HSE06 on r2SCAN geometries predicts that a Ga atom (bonded to 4 O; 3.21 Å from the defect) at an O vacancy holding one H (charge -1; as H on metal; the missing O was bonded to 2 In and 1 Ga; nearest metals Ga at 1.7 Å, In at 2.6 Å, Ga at 3.2 Å, Zn at 3.3 Å and In at 3.5 Å) in amorphous InGaZnO4 of low density (4.75 g/cm³) (remark: such values missed their lab check; a learned potential made the glass; it may ionize in a larger cell; metals trap two of the electrons, and in HSE06 such forms are almost never as stable as charge +1; the sign means little, as η is near 1) has a gallium-71 quadrupolar coupling C_Q of 9.5 MHz.